RPBE//rev-vdW-DF2 run on AlBrCl3/γ-TiAl(110) (Al-terminated) (remark: the same calculation in rev-vdW-DF2 missed its lab check) finished: ΔE_form (ref. Al(s), HBr(g), HCl(g), H2(g)) = -4.80 eV
HSE06 on r2SCAN+rVV10 geometries run on charge-compensated In-doped tetragonal HfO2 (P42/nmc) with In on 18.8% of cation sites and vacancies on 4.69% of O sites, stress-free, Hf26In6O61 SQS supercell, one configuration (remark: not checked against measurements; the tetragonal cell is distorted, and is tetragonal only on average) finished: calculated energy gap (counting any defect levels) = 4.61 eV